DFT results

When the gas-phase reaction Ta(N(CH3)2)5 → Ta(CH3NCH2)(N(CH3)2)3 + HN(CH3)2 is calculated with r2SCAN+rVV10//PBE0-D3(BJ) (remark: the same calculation in ωB97M-V missed its lab check on main-group barriers), the activation enthalpy at 298 K (one step) is 130.2 kJ/mol. When Ti on the Sc sublattice at the Σ3 (112)[11̄0] symmetric tilt GB of Cu3Au-structured Al₃Sc (solute coverage of one atom per 1.64 nm²) is calculated with r²SCAN (remark: not checked against measurements; the host has moments that may be an artifact; the cut leaves faces that lie above the crystal's plain ones), the Rice-Wang change in the work of separation per solute atom (negative if embrittling) (solute at its most stable site on either fracture surface) is 0.11 eV, the change in the work of separation per area (solute at its most stable site on either fracture surface) is 0.01 J/m² and the free-surface segregation energy from a substitutional site in bulk Al3Sc (negative if bound) (solute at its most stable site on either fracture surface) is -0.33 eV. We ran PBEsol on r2SCAN geometries on interstitial Ag in TiN (Fm-3m) (remark: not checked against measurements) and found that its solution energy (against bulk Ag) is 12.56 eV. When the reaction Al(dmap)I* → AlI* + dmap* on Al/Ni-terminated NiAl(110) (dmap: 1-dimethylamino-2-propoxide) is calculated with r2SCAN+rVV10//rev-vdW-DF2 (remark: this method puts whole depositions too far uphill), the reaction energy (each species adsorbed separately) is 1.03 eV. We ran B2GP-PLYP-D3(BJ)//ωB97X-D3(BJ) on gaseous RhCp(NCMe) (name: (acetonitrile)(cyclopentadienyl)rhodium) (remark: not checked against measurements; spin-contaminated) and found that its anion vertical detachment energy is 1.17 eV. We ran ωB97M-V with measured sublimation enthalpies and rev-vdW-DF2's formation energy of the solid on the reaction Ti(N(CH3)2)3Cp(g) + Al(CH3)3(g) → TiAl(s) + 15/4 C2H4(g) + 3 HCN(g) + 7/2 CH4(g) (remark: this method missed its lab check) and found that its reaction enthalpy at 298 K is 4.53 eV. We ran r2SCAN on r2SCAN+rVV10 geometries on an I atom (in HISi; bonded to Si, and to Ru of the surface) of reacted SiH2I2 (split into HISi (on O and Ru), H (on Ru) and I (on Ru)) on Ru(0001)-p(2×2)-O (θ = 1/4, hcp sites) (adsorbate coverage of 0.99 per nm²) (remark: other products may be lower) and found that its Bader charge of I (ground state) is -0.35 e, its Bader charge of I (with the core hole, counting its charge) is 0.06 e and its adsorbate's gain of Bader electrons with the core hole (which overstates the charge transfer) is 0.73. We ran PBE0-D3(BJ)/SMD//B3LYP-D4 on the aqueous cleavage of the Ga-O bond of [Ga(OH)3-OSi(OH)3]⁻ (a cluster model of a silicate of Ga) by HF with H3O⁺ (3 further explicit waters, etchant at 1 mol/L, its parts already together, a path on which the metal first binds the new group) (remark: this method missed its lab check; includes the metal's uptake of water; the metal may hold too few waters; forms with a further bridge, which can be much lower, were left out) and found that its Gibbs energy of the product complex relative to the separated reactants (25 °C) is -52.0 kJ/mol. When randomly placed Ru atoms on Rh sites in RhAl (Pm3̄m) (c = 2.8/100 per lattice site, or 6% relative to Rh sites only, static ions, directional average) is calculated with PBEsol + Kubo-Greenwood (remark: not checked against measurements; the extrapolation to zero broadening is over 20% unsure; may be somewhat high, as the method gives the perfect crystal a resistivity too), the residual resistivity is 4.0 μΩ cm and the residual resistivity per defect concentration is 1.4 μΩ cm per % of sites. We ran ωB97M-V//ωB97X-D3(BJ) on the formation of the BCl⁺/H⁻ ion pair in electron collisions with free BHCl molecules (remark: not checked against measurements) and found that its thermochemical threshold energy at 0 K is 11.77 eV. When an unsupported (112) nanosheet comprising 8 cationic layers of t-Hf₀.₅Zr₀.₅O₂ (P42/nmc) (Miller indices referred to a 3.6 × 3.6 × 5.2 Å cell, alternating Hf and Zr planes, under -3% biaxial strain, clean surfaces) is calculated with r2SCAN on r2SCAN+rVV10 geometries (remark: not checked against measurements), the energy of the equally strained crystal that it was cut from relative to the bulk monoclinic (P21/c) phase without strain is 184.4 meV per cation. We ran HSE06 on Os on Zr's site in monoclinic ZrO2 (P21/c) (in its lowest form at each charge) (remark: the supercell may bias an open shell's anisotropy; not checked against measurements) and found that its lowest principal value of the elastic dipole (positive if it expands the crystal) (charge +1, Fermi level at the valence band top) is -12.2 eV, its middle principal value of the elastic dipole (positive if it expands the crystal) (charge +1, Fermi level at the valence band top) is -1.6 eV and its highest principal value of the elastic dipole (positive if it expands the crystal) (charge +1, Fermi level at the valence band top) is 5.3 eV. We ran ωB97M-V without VV10//ωB97X-D3(BJ) on gaseous AlH2(NHtBu) (name: (tert-butylamido)dihydridoaluminium) and found that its dipole moment is 1.36 D. When beryllium on a lattice site (Be_C) in cubic diamond (C) is calculated with DD-RSH-CAM, the transition level above valence band (+1/0) is 0.62 eV, the transition level below conduction band (+1/0) is 4.93 eV, the transition level above valence band (0/-1) is 1.12 eV, the transition level below conduction band (0/-1) is 4.44 eV, the transition level above valence band (-1/-2) is 2.32 eV and the transition level below conduction band (-1/-2) is 3.23 eV. When Ir (Fm3̄m) (under equibiaxial tensile strain in the (110) plane, relaxed along the normal) is calculated with r²SCAN, the strain energy (at 0.8% biaxial strain) is 4.6 meV/atom, the strain energy (at 2% biaxial strain) is 27.3 meV/atom, the strain energy (at 4% biaxial strain) is 102.9 meV/atom and the strain energy (at 6% biaxial strain) is 217.8 meV/atom. We ran r2SCAN on r2SCAN+rVV10 geometries on the reaction Hf-O + H2O → Hf-OH + H-O of one molecule with one Hf-O bond in HfSiO₄ glass (3 typical bonds, averaged) (remark: the same calculation in r2SCAN+rVV10 missed its lab check on reaction energies; a learned potential made the glass; the search is unsure in glasses with a metal; many such bonds gave no path; at some sites the attacked bond doesn't fully break) and found that its reaction energy (from the free gas and the empty glass, negative if favourable) is 0.04 eV. When F-exchanged Si(111):Cl (one Cl per top Si atom) with 2.6 Cl per nm² converted to F (1.15 nm^2 surface supercell) is calculated with r2SCAN+rVV10, the number of broken back bonds in the cell is 0.0. When monoclinic (P21/c) ZrO₂ where Gd and Ti occupy 12.5% and 6.25% of the cation sites and compensating vacancies occupy 3.12% of the O sites (zero external stress, random alloy modelled by one Zr₂₆Gd₄Ti₂O₆₂ SQS) is calculated with LDA (remark: not checked against measurements), the mean optical permittivity is 5.24. We ran rev-vdW-DF2 on CCHCHC on N-precovered Rh(111) (4.0 N/nm²) (cell cross-section 1.01 nm^2) (remark: this method missed its lab check on clean surfaces) and found that its formation energy (against CH4(g) and H2(g)) is 4.61 eV and its change in adsorption energy from the clean surface (positive if weaker) is 0.64 eV. When the gas-phase dissociative electron attachment e⁻ + IrCl2 → IrCl⁻ + Cl is calculated with ωB97M-V//ωB97X-D3(BJ) (remark: not checked against measurements; a ground state's spin is unsure), the thermochemical threshold energy at 0 K is 2.16 eV. When the reaction Ru(EtCp)2 → C14H17Ru* + H* (by C-H scission; Ru(EtCp)2 = bis(ethylcyclopentadienyl)ruthenium) at a full inhibitor layer of butanethiol (bound by BuSH → C4H9S* + ½ H2; 6.1 per nm²) on bare Co(0001) (1.47 nm² cell) is calculated with r2SCAN+rVV10 (remark: not checked against measurements; a surface atom is drawn up, over an unknown barrier; from a constrained structure, not a true saddle), the transition-state energy (relative to the separated reactants) is 4.35 eV, the activation barrier (from the adsorbed state) is 4.86 eV and the shift of the transition-state energy by the inhibitor (inhibited less uninhibited surface, each at its best site) is 4.97 eV. We ran harmonic transition-state theory on RPBE//rev-vdW-DF2 on the reaction SiC* → C* + Si* on Co/Si-terminated CoSi(100) (remark: the surface itself rearranges) and found that its log10 of the backward rate constant in s⁻¹ (300 °C, per site at unit coverages) is 10.9. We ran r2SCAN+rVV10 on the etch step (*O)2SiF2 + HF(g) → (*O)SiF3 + *OH (HF breaking the Si-O back bond) on amorphous SiO2 with 4.1 F per nm² (at the Si that starts bonded to F at 1.56, F at 1.58, O at 1.60 and O at 1.61 Å, whose 1.61 Å bond breaks, 1.45 nm² cell) (remark: one patch of a glass that a learned potential made; one site of one small amorphous model; the surface is metastable, as it has a lower form; charges from the smooth valence density) and found that its Bader charge of the reacting O atom at the transition state is -1.56 e, its Bader charge of the reacting Si atom at the transition state is 3.28 e, its Bader charge of the reacting F atom at the transition state is -0.79 e and its Bader charge of the reacting H atom at the transition state is 0.70 e. When one impact of a neutral 6.8 eV Xe atom on pristine platinum (111) surface (θ_i = 30° from the normal, impact parameters b_1 = 0.68 Å and b_2 = 1.95 Å (both top-layer Pt), T_s = 0 K, depth = 0 at the topmost host atom, negative above) is calculated with r2SCAN molecular dynamics (remark: one trajectory, not a mean), the gain in potential energy (at 1.3 fs) is -0.07 eV, the gain in potential energy (at 24 fs) is -0.11 eV, the gain in potential energy (at 44.4 fs) is -0.06 eV, the gain in potential energy (at 65 fs) is 0.33 eV, the gain in potential energy (at 87.3 fs) is 2.69 eV and the gain in potential energy (at 98 fs) is 4.12 eV. We ran rev-vdW-DF2//r2SCAN+rVV10 on the etch step Cl2(g) → Cl (on its neighbour Ge) + Cl (on the site's own Ge), with the surface's Ge-Ge (the named bond) parted (the first reaction of Cl2 near the Ge-Ge back bond of (*Ge)2GeCl2; once the site has reacted with 1 Cl2) on Ge(100)(2×1)-Cl, one Cl atop each dimer atom (1.28 nm^2 surface supercell) (remark: r2SCAN+rVV10 missed its lab check on barriers; another bond may react more easily; includes the strain of a crowded layer) and found that its activation barrier (from the adsorbed state) is 0.32 eV, its transition-state energy (relative to the separated reactants) is 0.13 eV, its reverse barrier is 2.14 eV and its overall barrier (largest rise from any state to a later one) is 0.32 eV. We ran r²SCAN on polar o-HfO₂ with 3.12% of the cations replaced by Sr and 1.56% of the O sites left vacant as compensation (film orientation (001), biaxial strain -1%, alloy model: one Hf₃₁SrO₆₃ SQS, domain state: single, tensor axes: 1 = long axis, 3 = P direction from the fluorite reference) (remark: not checked against measurements) and found that its piezoelectric constant d33,f of a clamped film (along its normal) is -2.40 pm/V. When a Ga atom (neighbours O at 1.86, 1.88, 1.95 and 2.02 Å; H at 1.74 Å; nearest metal Ga at 2.86 Å; 1.63 Å from the defect) at an O vacancy holding two H (charge +2; as one H on metal and a hydroxyl; the missing O was bonded to 3 Ga; nearest metals Ga at 1.6 Å, Ga at 2.0 Å, Ga at 2.7 Å, Ga at 3.4 Å and Ga at 3.4 Å) in amorphous Ga-Zn-O with Ga:Zn = 2:1 is calculated with HSE06 ΔSCF on r2SCAN geometries (remark: not checked against measurements; a learned potential made the glass; includes a lasting rearrangement of the glass; without the cell's charged background, about 0.2 eV higher per unit of positive charge), the core-level Ga 2p binding-energy shift (relative to its element's mean in the defect-free film) is 0.50 eV. We ran PBE0-D3(BJ)//ωB97X-D3(BJ) on dissociative ionization of gas-phase SbCl₂ by electron impact to give SbCl⁺ + Cl + 2e⁻ (remark: not checked against measurements) and found that its thermochemical threshold energy at 0 K is 11.66 eV. When one HCl molecule in porous organosilicate glass (SiCOH) with a CH3:Si ratio of 2:3 (Si₂₇C₁₈O₄₅H₅₄ model) (at the transition state in the bottleneck of one cell, centered 2.37 Å from the nearest atom of the unperturbed glass, shortest contact H···H 2.27 Å) is calculated with r2SCAN+rVV10 (remark: the glass is a bond-switching model; a lower path may be missing), the harmonic wavenumber of the guest with the glass held still (highest mode) is 2890 cm-1, the harmonic wavenumber of the guest with the glass held still (2nd highest mode) is 210 cm-1, the harmonic wavenumber of the guest with the glass held still (3rd highest mode) is 100 cm-1, the harmonic wavenumber of the guest with the glass held still (4th highest mode) is 70 cm-1 and the harmonic wavenumber of the guest with the glass held still (5th highest mode) is 50 cm-1. When zinc on the tantalum site (Zn_Ta) in ferroelectric LiTaO₃ (R3c) (using elemental reference phases for the atomic chemical potentials) is calculated with r2SCAN with HSE06 band edges (remark: not checked against measurements), the formation energy with Fermi level in mid gap is 8.01 eV and the most stable charge with Fermi level in mid gap is -3 e. We ran B2GP-PLYP-D3(BJ)//ωB97X-D3(BJ) on the gas-phase dissociative ionization e⁻ + GaMe2(AsH3) → GaMe(AsH3) + CH3⁺ + 2 e⁻ (remark: not checked against measurements) and found that its thermochemical threshold energy at 0 K is 11.26 eV. We ran r²SCAN on an O atom (bonded to 1 In, 1 Ga and 2 Zn; 3.80 Å from the defect) at interstitial H (charge +1; as a hydroxyl; nearest metals Zn at 2.3 Å, In at 2.5 Å, Zn at 2.6 Å, Ga at 2.6 Å and Zn at 2.8 Å) in InGaZnO₄ in the amorphous phase (remark: such values missed their lab check; a learned potential made the glass) and found that its quadrupole coupling C_Q of ¹⁷O is 1.42 MHz and its field-gradient asymmetry η is 0.70.